Task: estimate the MS1 result for orthorhombic TiMoSi4C6 (space group Pmm2).
Answer: formation energy 0.01 eV/atom

Q: What does RPA@r²SCAN give for NaLaTe2 (space group R-3m)?
A: The formation energy is -1.58 eV/atom.